ωB97M-V//r2SCAN+rVV10 predicts that the reaction H2O → OH* + H* (dissociative adsorption) on clean (110) surface of InP (1.47 nm² cell) (remark: not checked against measurements) has an adsorption energy before reaction (negative if bound) of -0.94 eV, a reaction energy relative to the separated reactants of 0.46 eV and an E_rxn at the most stable site found (product vs. separated reactants) of -0.46 eV.